At the PBEsol level, Ni diffusion along the coincidence interface of Rh(111) with Al-terminated α-Al2O3(0001) (matched at 3:1 surface cells, rotated by 30°, Al2O3 strained by -2.2% and -2.2%) (remark: the same calculation in r2SCAN missed its lab check; an idealized interface; the cell's two interfaces act on each other across the thin layer) shows a vacancy-mediated migration barrier of substitutional Ni on Rh sites along [-101], as an Ni–vacancy pair of 1.62 eV, a vacancy-mediated migration barrier of substitutional Ni on Rh sites along [1-21], as an Ni–vacancy pair of 1.62 eV, an energy barrier for Ni interstitial or interstitialcy migration along [-101] of 1.43 eV and an energy barrier for Ni interstitial or interstitialcy migration along [1-21] of 1.43 eV.

At the r2SCAN on HSE06 geometries level, the (Si_Al–Zr_Al) defect complex in wurtzite aluminum nitride (charge +1, spin 1/2, about C1 symmetry, nucleus: Zr with 5 N at 2.03 to 2.73 Å, part of the defect and with the most spin) (remark: hardly checked against measurements for such a metal; the orbital term is left out, and may be large; the isotropic part lacks core polarization; in a test radical the isotropic part was over 25% off the all-electron value) shows an axial hyperfine parameter b of ⁹¹Zr (defined by A∥ = a + 2b) of 15.4 MHz.